| formula | system | functional | remark | result |
|---|---|---|---|---|
| gaseous RuI2(CO) | name: carbonyldiiodoruthenium | G0W0@ωB97X-D3(BJ)//ωB97X-D3(BJ) | not checked against measurements | binding energy of occupied level 1 (counted from the highest, with levels of like energy grouped) 8.7 eV; binding energy of occupied level 2 (counted from the highest, with levels of like energy grouped) 9.1 eV; binding energy of occupied level 3 (counted from the highest, with levels of like energy grouped) 9.6 eV; binding energy of occupied level 4 (counted from the highest, with levels of like energy grouped) 10.1 eV; binding energy of occupied level 5 (counted from the highest, with levels of like energy grouped) 10.3 eV; binding energy of occupied level 6 (counted from the highest, with levels of like energy grouped) 10.3 eV |
| gaseous C2F5CN | name: pentafluoropropionitrile | G0W0@ωB97X-D3(BJ)//ωB97X-D3(BJ) | - | binding energy of occupied level 1 (counted from the highest, with levels of like energy grouped) 14.1 eV; binding energy of occupied level 2 (counted from the highest, with levels of like energy grouped) 14.2 eV; binding energy of occupied level 3 (counted from the highest, with levels of like energy grouped) 14.5 eV; binding energy of occupied level 4 (counted from the highest, with levels of like energy grouped) 15.1 eV; binding energy of occupied level 5 (counted from the highest, with levels of like energy grouped) 16.5 eV; binding energy of occupied level 6 (counted from the highest, with levels of like energy grouped) 17.1 eV |
| gaseous RuO2Br | name: bromodioxoruthenium | G0W0@ωB97X-D3(BJ)//ωB97X-D3(BJ) | not checked against measurements | binding energy of occupied level 1 (counted from the highest, with levels of like energy grouped) 10.4 eV; binding energy of occupied level 2 (counted from the highest, with levels of like energy grouped) 10.4 eV; binding energy of occupied level 3 (counted from the highest, with levels of like energy grouped) 11.5 eV; binding energy of occupied level 4 (counted from the highest, with levels of like energy grouped) 12.4 eV; binding energy of occupied level 5 (counted from the highest, with levels of like energy grouped) 12.8 eV; binding energy of occupied level 6 (counted from the highest, with levels of like energy grouped) 12.8 eV |
| gaseous AlMe2(NMe2) | name: (dimethylamido)dimethylaluminium | G0W0@ωB97X-D3(BJ)//ωB97X-D3(BJ) | - | binding energy of occupied level 1 (counted from the highest, with levels of like energy grouped) 8.5 eV |
| gaseous Sb(NHMe)3 | name: tris(methylamido)antimony | G0W0@ωB97X-D3(BJ)//ωB97X-D3(BJ) | - | binding energy of occupied level 1 (counted from the highest, with levels of like energy grouped) 8.3 eV |
| gaseous Mo(NtBu)2H2 | name: bis(tert-butylimido)dihydridomolybdenum | G0W0@ωB97X-D3(BJ)//ωB97X-D3(BJ) | not checked against measurements | binding energy of occupied level 1 (counted from the highest, with levels of like energy grouped) 9.2 eV; binding energy of occupied level 2 (counted from the highest, with levels of like energy grouped) 9.2 eV; binding energy of occupied level 3 (counted from the highest, with levels of like energy grouped) 10.3 eV; binding energy of occupied level 4 (counted from the highest, with levels of like energy grouped) 10.5 eV; binding energy of occupied level 5 (counted from the highest, with levels of like energy grouped) 10.9 eV; binding energy of occupied level 6 (counted from the highest, with levels of like energy grouped) 11.4 eV |
| gaseous RuBr2 | name: ruthenium dibromide | G0W0@ωB97X-D3(BJ)//ωB97X-D3(BJ) | not checked against measurements | binding energy of occupied level 1 (counted from the highest, with levels of like energy grouped) 9.9 eV; binding energy of occupied level 2 (counted from the highest, with levels of like energy grouped) 10.0 eV; binding energy of occupied level 3 (counted from the highest, with levels of like energy grouped) 10.3 eV; binding energy of occupied level 4 (counted from the highest, with levels of like energy grouped) 10.6 eV; binding energy of occupied level 5 (counted from the highest, with levels of like energy grouped) 11.2 eV; binding energy of occupied level 6 (counted from the highest, with levels of like energy grouped) 11.2 eV |
| gaseous AsEt | name: ethylarsenic | G0W0@ωB97X-D3(BJ)//ωB97X-D3(BJ) | not checked against measurements | binding energy of occupied level 1 (counted from the highest, with levels of like energy grouped) 8.7 eV; binding energy of occupied level 2 (counted from the highest, with levels of like energy grouped) 10.1 eV; binding energy of occupied level 3 (counted from the highest, with levels of like energy grouped) 10.7 eV; binding energy of occupied level 4 (counted from the highest, with levels of like energy grouped) 13.0 eV; binding energy of occupied level 5 (counted from the highest, with levels of like energy grouped) 13.4 eV; binding energy of occupied level 6 (counted from the highest, with levels of like energy grouped) 14.4 eV |
| gaseous NbCl4(NEtMe) | name: tetrachloro(ethylmethylamido)niobium | G0W0@ωB97X-D3(BJ)//ωB97X-D3(BJ) | not checked against measurements | binding energy of occupied level 1 (counted from the highest, with levels of like energy grouped) 10.0 eV; binding energy of occupied level 2 (counted from the highest, with levels of like energy grouped) 10.5 eV; binding energy of occupied level 3 (counted from the highest, with levels of like energy grouped) 11.0 eV; binding energy of occupied level 4 (counted from the highest, with levels of like energy grouped) 11.9 eV; binding energy of occupied level 5 (counted from the highest, with levels of like energy grouped) 11.9 eV; binding energy of occupied level 6 (counted from the highest, with levels of like energy grouped) 12.9 eV |
| gaseous ZrCl3(NSi2H6) | name: trichloro(disilylamido)zirconium | G0W0@ωB97X-D3(BJ)//ωB97X-D3(BJ) | not checked against measurements | binding energy of occupied level 1 (counted from the highest, with levels of like energy grouped) 10.7 eV; binding energy of occupied level 2 (counted from the highest, with levels of like energy grouped) 11.6 eV; binding energy of occupied level 3 (counted from the highest, with levels of like energy grouped) 12.0 eV; binding energy of occupied level 4 (counted from the highest, with levels of like energy grouped) 12.3 eV; binding energy of occupied level 5 (counted from the highest, with levels of like energy grouped) 12.6 eV; binding energy of occupied level 6 (counted from the highest, with levels of like energy grouped) 13.0 eV |
| gaseous SbHBr2 | name: dibromohydridoantimony | G0W0@ωB97X-D3(BJ)//ωB97X-D3(BJ) | - | binding energy of occupied level 1 (counted from the highest, with levels of like energy grouped) 9.8 eV |
| gaseous IrBr(CO)3 | name: bromotricarbonyliridium | G0W0@ωB97X-D3(BJ)//ωB97X-D3(BJ) | not checked against measurements | binding energy of occupied level 1 (counted from the highest, with levels of like energy grouped) 9.0 eV; binding energy of occupied level 2 (counted from the highest, with levels of like energy grouped) 9.2 eV; binding energy of occupied level 3 (counted from the highest, with levels of like energy grouped) 9.6 eV; binding energy of occupied level 4 (counted from the highest, with levels of like energy grouped) 10.3 eV; binding energy of occupied level 5 (counted from the highest, with levels of like energy grouped) 10.9 eV; binding energy of occupied level 6 (counted from the highest, with levels of like energy grouped) 11.3 eV |
| gaseous GaBr3(PMe3) | name: tribromo(trimethylphosphine)gallium | G0W0@ωB97X-D3(BJ)//ωB97X-D3(BJ) | - | binding energy of occupied level 1 (counted from the highest, with levels of like energy grouped) 9.7 eV |
| gaseous InFBr | name: bromofluoroindium | G0W0@ωB97X-D3(BJ)//ωB97X-D3(BJ) | not checked against measurements | binding energy of occupied level 1 (counted from the highest, with levels of like energy grouped) 9.4 eV; binding energy of occupied level 2 (counted from the highest, with levels of like energy grouped) 11.0 eV; binding energy of occupied level 3 (counted from the highest, with levels of like energy grouped) 12.2 eV; binding energy of occupied level 4 (counted from the highest, with levels of like energy grouped) 13.0 eV; binding energy of occupied level 5 (counted from the highest, with levels of like energy grouped) 13.5 eV; binding energy of occupied level 6 (counted from the highest, with levels of like energy grouped) 13.6 eV |
| gaseous TaF5(C2H4) | name: (ethylene)pentafluorotantalum | G0W0@ωB97X-D3(BJ)//ωB97X-D3(BJ) | not checked against measurements | binding energy of occupied level 1 (counted from the highest, with levels of like energy grouped) 12.1 eV; binding energy of occupied level 2 (counted from the highest, with levels of like energy grouped) 14.3 eV; binding energy of occupied level 3 (counted from the highest, with levels of like energy grouped) 14.4 eV; binding energy of occupied level 4 (counted from the highest, with levels of like energy grouped) 15.1 eV; binding energy of occupied level 5 (counted from the highest, with levels of like energy grouped) 15.6 eV; binding energy of occupied level 6 (counted from the highest, with levels of like energy grouped) 15.6 eV |
| gaseous P(NH2)(OtBu)2 | name: aminobis(tert-butoxy)phosphine | G0W0@ωB97X-D3(BJ)//ωB97X-D3(BJ) | - | binding energy of occupied level 1 (counted from the highest, with levels of like energy grouped) 8.6 eV; binding energy of occupied level 2 (counted from the highest, with levels of like energy grouped) 9.9 eV; binding energy of occupied level 3 (counted from the highest, with levels of like energy grouped) 10.5 eV; binding energy of occupied level 4 (counted from the highest, with levels of like energy grouped) 10.7 eV; binding energy of occupied level 5 (counted from the highest, with levels of like energy grouped) 11.2 eV; binding energy of occupied level 6 (counted from the highest, with levels of like energy grouped) 12.0 eV |
| gaseous GeHCl2 | name: dichlorogermyl radical | G0W0@ωB97X-D3(BJ)//ωB97X-D3(BJ) | not checked against measurements | binding energy of occupied level 1 (counted from the highest, with levels of like energy grouped) 9.5 eV; binding energy of occupied level 2 (counted from the highest, with levels of like energy grouped) 11.9 eV; binding energy of occupied level 3 (counted from the highest, with levels of like energy grouped) 12.2 eV; binding energy of occupied level 4 (counted from the highest, with levels of like energy grouped) 12.7 eV; binding energy of occupied level 5 (counted from the highest, with levels of like energy grouped) 13.1 eV; binding energy of occupied level 6 (counted from the highest, with levels of like energy grouped) 13.7 eV |
| gaseous La(NHMe)3 | name: tris(methylamido)lanthanum | G0W0@ωB97X-D3(BJ)//ωB97X-D3(BJ) | not checked against measurements | binding energy of occupied level 1 (counted from the highest, with levels of like energy grouped) 7.6 eV; binding energy of occupied level 2 (counted from the highest, with levels of like energy grouped) 8.1 eV; binding energy of occupied level 3 (counted from the highest, with levels of like energy grouped) 10.1 eV; binding energy of occupied level 4 (counted from the highest, with levels of like energy grouped) 10.4 eV; binding energy of occupied level 5 (counted from the highest, with levels of like energy grouped) 13.3 eV; binding energy of occupied level 6 (counted from the highest, with levels of like energy grouped) 13.6 eV |
| gaseous SiMe3(OH) | name: hydroxytrimethylsilane | G0W0@ωB97X-D3(BJ)//ωB97X-D3(BJ) | - | binding energy of occupied level 1 (counted from the highest, with levels of like energy grouped) 10.6 eV; binding energy of occupied level 2 (counted from the highest, with levels of like energy grouped) 10.9 eV; binding energy of occupied level 3 (counted from the highest, with levels of like energy grouped) 12.6 eV; binding energy of occupied level 4 (counted from the highest, with levels of like energy grouped) 13.7 eV; binding energy of occupied level 5 (counted from the highest, with levels of like energy grouped) 14.0 eV; binding energy of occupied level 6 (counted from the highest, with levels of like energy grouped) 14.4 eV |
| gaseous Mo(OH)4 | name: tetrahydroxomolybdenum | G0W0@ωB97X-D3(BJ)//ωB97X-D3(BJ) | not checked against measurements | binding energy of occupied level 1 (counted from the highest, with levels of like energy grouped) 8.0 eV; binding energy of occupied level 2 (counted from the highest, with levels of like energy grouped) 8.5 eV; binding energy of occupied level 3 (counted from the highest, with levels of like energy grouped) 11.3 eV; binding energy of occupied level 4 (counted from the highest, with levels of like energy grouped) 11.7 eV; binding energy of occupied level 5 (counted from the highest, with levels of like energy grouped) 12.2 eV; binding energy of occupied level 6 (counted from the highest, with levels of like energy grouped) 12.5 eV |
| gaseous MoCp2H2 | name: bis(cyclopentadienyl)dihydridomolybdenum | G0W0@ωB97X-D3(BJ)//ωB97X-D3(BJ) | not checked against measurements | binding energy of occupied level 1 (counted from the highest, with levels of like energy grouped) 6.2 eV; binding energy of occupied level 2 (counted from the highest, with levels of like energy grouped) 8.8 eV; binding energy of occupied level 3 (counted from the highest, with levels of like energy grouped) 9.3 eV; binding energy of occupied level 4 (counted from the highest, with levels of like energy grouped) 9.4 eV; binding energy of occupied level 5 (counted from the highest, with levels of like energy grouped) 9.7 eV; binding energy of occupied level 6 (counted from the highest, with levels of like energy grouped) 9.8 eV |
| gaseous SeO2 | name: selenium dioxide | G0W0@ωB97X-D3(BJ)//ωB97X-D3(BJ) | - | binding energy of occupied level 1 (counted from the highest, with levels of like energy grouped) 11.8 eV; binding energy of occupied level 2 (counted from the highest, with levels of like energy grouped) 12.2 eV; binding energy of occupied level 3 (counted from the highest, with levels of like energy grouped) 15.2 eV; binding energy of occupied level 4 (counted from the highest, with levels of like energy grouped) 15.4 eV; binding energy of occupied level 5 (counted from the highest, with levels of like energy grouped) 15.6 eV |
| gaseous B(SH)3 | name: tris(sulfanyl)borane | G0W0@ωB97X-D3(BJ)//ωB97X-D3(BJ) | - | binding energy of occupied level 1 (counted from the highest, with levels of like energy grouped) 9.9 eV; binding energy of occupied level 2 (counted from the highest, with levels of like energy grouped) 12.0 eV; binding energy of occupied level 3 (counted from the highest, with levels of like energy grouped) 12.1 eV; binding energy of occupied level 4 (counted from the highest, with levels of like energy grouped) 12.8 eV; binding energy of occupied level 5 (counted from the highest, with levels of like energy grouped) 15.3 eV; binding energy of occupied level 6 (counted from the highest, with levels of like energy grouped) 16.6 eV |
| gaseous AlMe(OSiMe3) | name: methyl(trimethylsiloxo)aluminium | G0W0@ωB97X-D3(BJ)//ωB97X-D3(BJ) | not checked against measurements | binding energy of occupied level 1 (counted from the highest, with levels of like energy grouped) 7.5 eV; binding energy of occupied level 2 (counted from the highest, with levels of like energy grouped) 10.5 eV; binding energy of occupied level 3 (counted from the highest, with levels of like energy grouped) 11.0 eV; binding energy of occupied level 4 (counted from the highest, with levels of like energy grouped) 11.7 eV; binding energy of occupied level 5 (counted from the highest, with levels of like energy grouped) 12.3 eV; binding energy of occupied level 6 (counted from the highest, with levels of like energy grouped) 13.5 eV |
| gaseous Si(CF3)3 | name: tris(trifluoromethyl)silicon | G0W0@ωB97X-D3(BJ)//ωB97X-D3(BJ) | not checked against measurements | binding energy of occupied level 1 (counted from the highest, with levels of like energy grouped) 10.8 eV; binding energy of occupied level 2 (counted from the highest, with levels of like energy grouped) 13.0 eV; binding energy of occupied level 3 (counted from the highest, with levels of like energy grouped) 15.8 eV; binding energy of occupied level 4 (counted from the highest, with levels of like energy grouped) 15.8 eV; binding energy of occupied level 5 (counted from the highest, with levels of like energy grouped) 16.3 eV; binding energy of occupied level 6 (counted from the highest, with levels of like energy grouped) 16.4 eV |
| gaseous GaH2 | name: gallium dihydride | G0W0@ωB97X-D3(BJ)//ωB97X-D3(BJ) | not checked against measurements | binding energy of occupied level 1 (counted from the highest, with levels of like energy grouped) 8.0 eV; binding energy of occupied level 2 (counted from the highest, with levels of like energy grouped) 11.0 eV; binding energy of occupied level 3 (counted from the highest, with levels of like energy grouped) 11.6 eV; binding energy of occupied level 4 (counted from the highest, with levels of like energy grouped) 14.6 eV; binding energy of occupied level 5 (counted from the highest, with levels of like energy grouped) 15.4 eV; binding energy of occupied level 6 (counted from the highest, with levels of like energy grouped) 26.7 eV |
| gaseous HfF4(OMe2) | name: (dimethyl ether)tetrafluorohafnium | G0W0@ωB97X-D3(BJ)//ωB97X-D3(BJ) | not checked against measurements | binding energy of occupied level 1 (counted from the highest, with levels of like energy grouped) 12.2 eV; binding energy of occupied level 2 (counted from the highest, with levels of like energy grouped) 14.0 eV; binding energy of occupied level 3 (counted from the highest, with levels of like energy grouped) 14.1 eV; binding energy of occupied level 4 (counted from the highest, with levels of like energy grouped) 14.5 eV; binding energy of occupied level 5 (counted from the highest, with levels of like energy grouped) 14.8 eV; binding energy of occupied level 6 (counted from the highest, with levels of like energy grouped) 15.3 eV |
| gaseous AsOI | name: iodooxoarsenic | G0W0@ωB97X-D3(BJ)//ωB97X-D3(BJ) | - | binding energy of occupied level 1 (counted from the highest, with levels of like energy grouped) 10.1 eV; binding energy of occupied level 2 (counted from the highest, with levels of like energy grouped) 10.1 eV; binding energy of occupied level 3 (counted from the highest, with levels of like energy grouped) 10.3 eV; binding energy of occupied level 4 (counted from the highest, with levels of like energy grouped) 12.9 eV; binding energy of occupied level 5 (counted from the highest, with levels of like energy grouped) 13.5 eV; binding energy of occupied level 6 (counted from the highest, with levels of like energy grouped) 18.4 eV |
| gaseous CrCl2 | name: chromium dichloride | G0W0@ωB97X-D3(BJ)//ωB97X-D3(BJ) | not checked against measurements | binding energy of occupied level 1 (counted from the highest, with levels of like energy grouped) 10.2 eV; binding energy of occupied level 2 (counted from the highest, with levels of like energy grouped) 10.4 eV; binding energy of occupied level 3 (counted from the highest, with levels of like energy grouped) 11.4 eV; binding energy of occupied level 4 (counted from the highest, with levels of like energy grouped) 11.9 eV; binding energy of occupied level 5 (counted from the highest, with levels of like energy grouped) 12.2 eV; binding energy of occupied level 6 (counted from the highest, with levels of like energy grouped) 12.5 eV |
| gaseous SiI2 | name: diiodosilylene | G0W0@ωB97X-D3(BJ)//ωB97X-D3(BJ) | - | binding energy of occupied level 1 (counted from the highest, with levels of like energy grouped) 9.1 eV; binding energy of occupied level 2 (counted from the highest, with levels of like energy grouped) 9.5 eV; binding energy of occupied level 3 (counted from the highest, with levels of like energy grouped) 10.0 eV; binding energy of occupied level 4 (counted from the highest, with levels of like energy grouped) 10.9 eV; binding energy of occupied level 5 (counted from the highest, with levels of like energy grouped) 11.2 eV; binding energy of occupied level 6 (counted from the highest, with levels of like energy grouped) 11.9 eV |
| gaseous ZnEt2(PMe3) | name: diethyl(trimethylphosphine)zinc | G0W0@ωB97X-D3(BJ)//ωB97X-D3(BJ) | - | binding energy of occupied level 1 (counted from the highest, with levels of like energy grouped) 7.9 eV |
| gaseous Pt(OH) | name: hydroxoplatinum | G0W0@ωB97X-D3(BJ)//ωB97X-D3(BJ) | not checked against measurements | binding energy of occupied level 1 (counted from the highest, with levels of like energy grouped) 8.8 eV; binding energy of occupied level 2 (counted from the highest, with levels of like energy grouped) 9.2 eV; binding energy of occupied level 3 (counted from the highest, with levels of like energy grouped) 9.4 eV; binding energy of occupied level 4 (counted from the highest, with levels of like energy grouped) 9.8 eV; binding energy of occupied level 5 (counted from the highest, with levels of like energy grouped) 10.0 eV; binding energy of occupied level 6 (counted from the highest, with levels of like energy grouped) 11.8 eV |